We ran DFT-PBEsol on In₂S₃ (space group #44) (uniaxially strained by +2% along [100]) and found that its strain energy per atom is 1.756 meV atom⁻¹ and its axial stress under uniaxial loading (tensile positive) is 1.142 GPa.

When ordered MgS₀.₄Te₀.₆ (space group #119) (+1.8% shear, axes [110] and [001]) is calculated with DFT (LDA), the strain energy per atom is 0.516 meV atom⁻¹ and the shearing stress (τ) is 0.327 GPa.

We ran DFT-PBEsol on Cu₃TaS₂Te₂ (space group #35) (uniaxially strained by +3% along [010]) and found that its strain energy per atom is 3.980 meV atom⁻¹ and its axial stress under uniaxial loading (tensile positive) is 1.877 GPa.

When Sb₂S₂Te (space group #166) ((0001) biaxial strain, ε = +1.5%) is calculated with PET-OMAD-S+D3(BJ) (machine-learned potential), the strain energy per atom is 2.448 meV atom⁻¹ and the average of the two in-plane principal stresses (tension taken as positive) is 1.001 GPa.

We ran DFT-r2SCAN on moissanite-6H (SiC) ((112̄0) biaxial strain, ε = +2%) and found that its strain energy per atom is 14.43 meV atom⁻¹ and its average of the two in-plane principal stresses (tension taken as positive) is 10.86 GPa.

When SiP (space group #166) (under biaxial strain of +2% in the (0001) plane, other dimensions fixed) is calculated with r²SCAN+D3(BJ), the strain energy per atom is 10.72 meV atom⁻¹ and the average of the two in-plane principal stresses (tension taken as positive) is 4.139 GPa.

When Sr₃Ca₃GeO₈ (space group #12) ((001) biaxial strain, ε = +3%) is calculated with r²SCAN+D3(BJ), the strain energy per atom is 18.66 meV atom⁻¹ and the average of the two in-plane principal stresses (tension taken as positive) is 6.108 GPa.

When TeO3 (space group R-3c) (-2% biaxial strain in the (0001) plane) is calculated with DFT-r2SCAN, the strain energy per atom is 5.249 meV atom⁻¹ and the average of the two in-plane principal stresses (tension taken as positive) is -3.379 GPa.

We ran optB88-vdW on CaSnS₂ (space group #123) ((001) biaxial strain, ε = -1.5%) and found that its strain energy per atom is 5.337 meV atom⁻¹ and its average of the two in-plane principal stresses (tension taken as positive) is -2.449 GPa.

When LaScIn₂O₆ (space group #148) (uniaxially strained by +0.8% along [112̄0]) is calculated with r²SCAN+rVV10, the strain energy per atom is 0.544 meV atom⁻¹ and the axial stress under uniaxial loading (tensile positive) is 1.454 GPa.

When rosiaite-type CaSb₂O₆ ((0001) biaxial strain, ε = -4.5%) is calculated with DFT-PBEsol, the strain energy per atom is 54.78 meV atom⁻¹ and the average of the two in-plane principal stresses (tension taken as positive) is -14.88 GPa.

We ran PET-OMat-S (machine-learned potential) on Bi-I (uniaxially strained by +3% along [11̄00]) (remark: doubtful: it relaxed to a cell whose proportions differ from the given one's by over 8%) and found that its strain energy per atom is -0.139 meV atom⁻¹ and its axial stress under uniaxial loading (tensile positive) is -0.262 GPa.

When NaAg4Cl5 (space group I4/mmm) (-0.75% uniaxial strain along [001]) is calculated with r²SCAN+D4, the strain energy per atom is 0.190 meV atom⁻¹ and the axial stress under uniaxial loading (tensile positive) is -0.390 GPa.

When Ba₂LuPO₆ (space group #225) ((001) biaxial strain, ε = -0.8%) is calculated with DFT-r2SCAN, the strain energy per atom is 1.634 meV atom⁻¹ and the average of the two in-plane principal stresses (tension taken as positive) is -2.630 GPa.

When Ti₂CuAg₃ (space group #187) ((112̄0) biaxial strain, ε = -0.75%) is calculated with EAM (force field), the strain energy per atom is 1.077 meV atom⁻¹ and the average of the two in-plane principal stresses (tension taken as positive) is -1.385 GPa.

We ran DFT-r2SCAN on MgAg₂SnTe₄ (space group #82) (uniaxially strained by -2.4% along [100]) and found that its strain energy per atom is 1.320 meV atom⁻¹ and its axial stress under uniaxial loading (tensile positive) is -0.508 GPa.

When InAlSb2 (space group P3m1) (+1.5% biaxial strain in the (11-20) plane) is calculated with DFT-r2SCAN, the strain energy per atom is 4.519 meV atom⁻¹ and the average of the two in-plane principal stresses (tension taken as positive) is 1.480 GPa.

When ThNBr (space group #129) ((001) biaxial strain, ε = -1.5%) is calculated with DFT (LDA) (remark: doubtful: it relaxed to a cell whose proportions differ from the given one's by over 8%), the strain energy per atom is 4.814 meV atom⁻¹ and the average of the two in-plane principal stresses (tension taken as positive) is -2.532 GPa.

When Cu2HgSiSTe2Se (space group Cm) (+2.4% shear strain between [001] and [010]) is calculated with DFT-r2SCAN, the strain energy per atom is 1.188 meV atom⁻¹ and the shearing stress (τ) is 0.648 GPa.

We ran DFT-PBEsol on InB₄NAs₄ (space group #160) ((101̄0) biaxial strain, ε = -1.2%) and found that its strain energy per atom is 4.191 meV atom⁻¹ and its average of the two in-plane principal stresses (tension taken as positive) is -4.066 GPa.

When AlBN₂ (space group #7) (uniaxially strained by +1% along [001]) is calculated with rev-vdW-DF2, the strain energy per atom is 1.374 meV atom⁻¹ and the axial stress under uniaxial loading (tensile positive) is 4.912 GPa.

When HfO₂ (space group #29) ((100) biaxial strain, ε = -2%) is calculated with DFT-PBEsol, the strain energy per atom is 11.59 meV atom⁻¹ and the average of the two in-plane principal stresses (tension taken as positive) is -8.354 GPa.

When MgGeP2 (space group I-42d) (-2% biaxial strain in the (100) plane) is calculated with DFT-PBEsol, the strain energy per atom is 5.350 meV atom⁻¹ and the average of the two in-plane principal stresses (tension taken as positive) is -1.993 GPa.

We ran DFT-r2SCAN on Ag₂GeS₂Te (space group #36) (+3% shear, axes [010] and [001]) and found that its strain energy per atom is 0.971 meV atom⁻¹ and its shearing stress (τ) is 0.411 GPa.